Computed values

Formula	Space group	System	Functional	V/N [Å^3/atom]
GdAl0.375Sc0.625O3	Pnma	random alloy	DFT (r2SCAN)	12